Calculated properties

r2SCAN run on amorphous indium gallium zinc oxide with an atomic ratio of In:Ga:Zn = 10:1:1, In atom (with a share of the trapped electrons; neighbours O at 2.17, 2.19, 2.20 and 2.39 Å; nearest metal In at 2.97 Å; 1.95 Å from the defect) at an O vacancy with one H 3.6 Å away (charge -1; as H on metal; the missing O was bonded to 3 In and 1 Zn; the metals nearest to the vacant site are In at 1.7 Å, In at 2.0 Å, In at 2.3 Å, In at 3.5 Å and In at 3.9 Å) (remark: not checked against measurements; a learned potential made the glass; it may ionize in a larger cell; metals trap two of the electrons, and in HSE06 such forms are almost never as stable as charge +1; without the cell's charged background, about 0.2 eV higher per unit of positive charge; with the core hole its sign may differ) finished: initial-state ΔBE(In 1s) vs. the In mean in the defect-free film = 0.20 eV, defect-induced initial-state shift in the In 1s binding energy of the same atom = 0.09 eV
r2SCAN run on amorphous indium gallium zinc oxide with an atomic ratio of In:Ga:Zn = 3:2:1, In atom (bonded to 5 O; 2.55 Å from the defect) at an O vacancy (charge +2; the missing O was bonded to 2 In, 1 Ga and 1 Zn; nearest metals In at 2.4 Å, In at 2.5 Å, Ga at 2.6 Å, Zn at 2.9 Å and Zn at 3.0 Å) (remark: not checked against measurements; a learned potential made the glass; without the cell's charged background, about 0.2 eV higher per unit of positive charge; with the core hole its sign may differ) finished: initial-state ΔBE(In 1s) vs. the In mean in the defect-free film = -0.02 eV, defect-induced initial-state shift in the In 1s binding energy of the same atom = 0.04 eV
r2SCAN run on amorphous indium gallium zinc oxide with an atomic ratio of In:Ga:Zn = 2:1:3, In atom (with a share of the trapped electrons; neighbours O at 2.12, 2.18 and 2.23 Å; nearest metal In at 3.05 Å; 3.04 Å from the defect) at an O vacancy holding one H (charge -1; as H on metal; the missing O was bonded to 2 In and 2 Zn; nearest metals Zn at 1.8 Å, Zn at 1.9 Å, In at 2.4 Å, In at 3.1 Å and Zn at 3.5 Å) (remark: not checked against measurements; a learned potential made the glass; the structure isn't a minimum in HSE06; it may ionize in a larger cell; metals trap two of the electrons, and in HSE06 such forms are almost never as stable as charge +1; without the cell's charged background, about 0.2 eV higher per unit of positive charge; with the core hole its sign may differ) finished: initial-state ΔBE(In 1s) vs. the In mean in the defect-free film = 0.36 eV, defect-induced initial-state shift in the In 1s binding energy of the same atom = 0.08 eV
r2SCAN run on a-In-Zn-O (cation ratio In:Zn = 5:1), In atom (bonded to 5 O; to 6 O without the defect; 3.75 Å from the defect) at an O vacancy holding two H (charge +2; as one H on metal and a hydroxyl; the missing O was bonded to 2 In and 1 Zn; nearest metals Zn at 1.9 Å, In at 2.3 Å, In at 2.5 Å, Zn at 2.7 Å and In at 3.4 Å) (remark: not checked against measurements; a learned potential made the glass; without the cell's charged background, about 0.2 eV higher per unit of positive charge; with the core hole its sign may differ) finished: initial-state ΔBE(In 1s) vs. the In mean in the defect-free film = -0.05 eV, defect-induced initial-state shift in the In 1s binding energy of the same atom = 0.12 eV
r2SCAN run on amorphous indium gallium zinc oxide with an atomic ratio of In:Ga:Zn = 2:1:1, In atom (neighbours O at 2.08, 2.11, 2.12, 2.13 and 2.17 Å; nearest metal Zn at 2.96 Å; 2.32 Å from the defect) at an O vacancy (charge +2; the missing O was bonded to 2 In and 1 Ga; nearest metals In at 2.0 Å, In at 2.3 Å, Ga at 2.5 Å, In at 3.1 Å and In at 3.4 Å) (remark: not checked against measurements; a learned potential made the glass; includes a lasting rearrangement of the glass; without the cell's charged background, about 0.2 eV higher per unit of positive charge; with the core hole its sign may differ) finished: initial-state ΔBE(In 1s) vs. the In mean in the defect-free film = 0.20 eV, defect-induced initial-state shift in the In 1s binding energy of the same atom = 0.71 eV
r2SCAN run on a-In-Zn-O (cation ratio In:Zn = 1:1), In atom (bonded to 5 O and 1 H; to 5 O without the defect; 1.92 Å from the defect) at an O vacancy with one H 4.1 Å away (charge -1; as H on metal; the missing O was bonded to 2 In and 2 Zn; the metals nearest to the vacant site are Zn at 1.6 Å, In at 1.8 Å, In at 2.5 Å, In at 3.1 Å and Zn at 3.3 Å) (remark: not checked against measurements; a learned potential made the glass; metals trap two of the electrons, and in HSE06 such forms are almost never as stable as charge +1; without the cell's charged background, about 0.2 eV higher per unit of positive charge; with the core hole its sign may differ) finished: initial-state ΔBE(In 1s) vs. the In mean in the defect-free film = 0.21 eV, defect-induced initial-state shift in the In 1s binding energy of the same atom = 0.45 eV
r2SCAN run on In₂O₃ with an amorphous structure, In atom (with a share of the trapped electrons; neighbours O at 2.11, 2.15, 2.24 and 2.38 Å; nearest metal In at 3.15 Å; 2.01 Å from the defect) at an O vacancy (charge 0; the missing O was bonded to 4 In; nearest metals In at 2.0 Å, In at 2.1 Å, In at 2.3 Å, In at 2.8 Å and In at 3.4 Å) (remark: not checked against measurements; a learned potential made the glass; the structure isn't a minimum in HSE06; it may ionize in a larger cell; with the core hole its sign may differ) finished: initial-state ΔBE(In 1s) vs. the In mean in the defect-free film = 0.68 eV, defect-induced initial-state shift in the In 1s binding energy of the same atom = 0.89 eV
r2SCAN run on amorphous In-Ga-Zn oxide (In:Ga:Zn = 5:1:3), In atom (bonded to 5 O; 2.58 Å from the defect) at interstitial H (charge -1; as a hydroxyl; nearest metals Zn at 2.3 Å, In at 2.6 Å, Ga at 2.8 Å, In at 2.9 Å and Zn at 3.0 Å) (remark: not checked against measurements; a learned potential made the glass; it may ionize in a larger cell; metals trap two of the electrons, and in HSE06 such forms are almost never as stable as charge +1; without the cell's charged background, about 0.2 eV higher per unit of positive charge; with the core hole its sign may differ) finished: initial-state ΔBE(In 1s) vs. the In mean in the defect-free film = -0.06 eV, defect-induced initial-state shift in the In 1s binding energy of the same atom = -0.23 eV
r2SCAN run on amorphous indium gallium zinc oxide with an atomic ratio of In:Ga:Zn = 3:1:2, In atom (bonded to 6 O; 3.81 Å from the defect) at an O vacancy (charge +2; the missing O was bonded to 2 In, 1 Ga and 1 Zn; nearest metals In at 1.9 Å, Ga at 2.0 Å, In at 2.6 Å, In at 2.9 Å and Zn at 3.2 Å) (remark: not checked against measurements; a learned potential made the glass; includes a lasting rearrangement of the glass; without the cell's charged background, about 0.2 eV higher per unit of positive charge; with the core hole its sign may differ) finished: initial-state ΔBE(In 1s) vs. the In mean in the defect-free film = 0.25 eV, defect-induced initial-state shift in the In 1s binding energy of the same atom = 0.04 eV
r2SCAN run on amorphous indium gallium zinc oxide with an atomic ratio of In:Ga:Zn = 3:1:1, In atom (bonded to 5 O; 3.59 Å from the defect) at an O vacancy holding one H (charge -1; as H on metal; the missing O was bonded to 2 In and 2 Zn; nearest metals Zn at 1.7 Å, In at 1.9 Å, Zn at 2.2 Å, In at 2.4 Å and Zn at 3.3 Å) (remark: not checked against measurements; a learned potential made the glass; it may ionize in a larger cell; metals trap two of the electrons, and in HSE06 such forms are almost never as stable as charge +1; without the cell's charged background, about 0.2 eV higher per unit of positive charge; with the core hole its sign may differ) finished: initial-state ΔBE(In 1s) vs. the In mean in the defect-free film = 0.10 eV, defect-induced initial-state shift in the In 1s binding energy of the same atom = -0.09 eV
r2SCAN run on a-In-Ga-O (cation ratio In:Ga = 1:1), In atom (bonded to 5 O; to 4 O without the defect; 2.58 Å from the defect) at interstitial H (charge -1; as a hydroxyl; nearest metals Ga at 2.3 Å, Ga at 2.5 Å, In at 2.6 Å, Ga at 2.6 Å and In at 2.9 Å) (remark: not checked against measurements; a learned potential made the glass; metals trap two of the electrons, and in HSE06 such forms are almost never as stable as charge +1; includes a lasting rearrangement of the glass; without the cell's charged background, about 0.2 eV higher per unit of positive charge; with the core hole its sign may differ) finished: initial-state ΔBE(In 1s) vs. the In mean in the defect-free film = 0.17 eV, defect-induced initial-state shift in the In 1s binding energy of the same atom = -0.57 eV
r2SCAN run on a-In-Zn-O (cation ratio In:Zn = 2:1), In atom (bonded to 5 O; 2.84 Å from the defect) at an O vacancy (charge +2; the missing O was bonded to 3 In; nearest metals In at 2.1 Å, In at 2.5 Å, In at 2.8 Å, Zn at 3.0 Å and Zn at 3.3 Å) (remark: not checked against measurements; a learned potential made the glass; includes a lasting rearrangement of the glass; without the cell's charged background, about 0.2 eV higher per unit of positive charge; with the core hole its sign may differ) finished: initial-state ΔBE(In 1s) vs. the In mean in the defect-free film = -0.14 eV, defect-induced initial-state shift in the In 1s binding energy of the same atom = 0.22 eV
r2SCAN run on amorphous indium gallium zinc oxide with an atomic ratio of In:Ga:Zn = 2:1:2, In atom (with a share of the trapped electrons; neighbours O at 2.09, 2.16 and 2.19 Å; nearest metal Zn at 2.71 Å; 2.82 Å from the defect) at an O vacancy holding one H (charge -1; as H on metal; the missing O was bonded to 1 Ga and 3 Zn; nearest metals Zn at 1.7 Å, Ga at 2.1 Å, Zn at 2.5 Å, Zn at 2.8 Å and In at 2.8 Å) (remark: not checked against measurements; a learned potential made the glass; it may ionize in a larger cell; metals trap two of the electrons, and in HSE06 such forms are almost never as stable as charge +1; without the cell's charged background, about 0.2 eV higher per unit of positive charge; with the core hole its sign may differ) finished: initial-state ΔBE(In 1s) vs. the In mean in the defect-free film = 0.52 eV, defect-induced initial-state shift in the In 1s binding energy of the same atom = 0.42 eV
r2SCAN run on a-In-Zn-O (cation ratio In:Zn = 1:3), In atom (bonded to 6 O; 3.70 Å from the defect) at an O vacancy holding one H (charge -1; as H on metal; the missing O was bonded to 3 In and 1 Zn; nearest metals Zn at 1.8 Å, In at 1.9 Å, Zn at 2.0 Å, In at 2.8 Å and In at 3.7 Å) (remark: not checked against measurements; a learned potential made the glass; it may ionize in a larger cell; metals trap two of the electrons, and in HSE06 such forms are almost never as stable as charge +1; includes a lasting rearrangement of the glass; without the cell's charged background, about 0.2 eV higher per unit of positive charge; with the core hole its sign may differ) finished: initial-state ΔBE(In 1s) vs. the In mean in the defect-free film = 0.05 eV, defect-induced initial-state shift in the In 1s binding energy of the same atom = -0.09 eV
r2SCAN run on a-In-Ga-O (cation ratio In:Ga = 2:1), In atom (bonded to 6 O; 3.91 Å from the defect) at interstitial H (charge +1; as a hydroxyl; nearest metals In at 2.5 Å, In at 2.6 Å, Ga at 2.6 Å, In at 3.0 Å and In at 3.3 Å) (remark: not checked against measurements; a learned potential made the glass; without the cell's charged background, about 0.2 eV higher per unit of positive charge; with the core hole its sign may differ) finished: initial-state ΔBE(In 1s) vs. the In mean in the defect-free film = -0.31 eV, defect-induced initial-state shift in the In 1s binding energy of the same atom = -0.07 eV
r2SCAN run on a-In-Ga-O (cation ratio In:Ga = 3:1), In atom (bonded to 6 O; 2.66 Å from the defect) at interstitial H (charge -1; as a hydroxyl; nearest metals In at 2.6 Å, In at 2.6 Å, In at 2.7 Å, In at 2.7 Å and In at 3.1 Å) (remark: not checked against measurements; a learned potential made the glass; metals trap two of the electrons, and in HSE06 such forms are almost never as stable as charge +1; includes a lasting rearrangement of the glass; without the cell's charged background, about 0.2 eV higher per unit of positive charge; with the core hole its sign may differ) finished: initial-state ΔBE(In 1s) vs. the In mean in the defect-free film = 0.24 eV, defect-induced initial-state shift in the In 1s binding energy of the same atom = 0.19 eV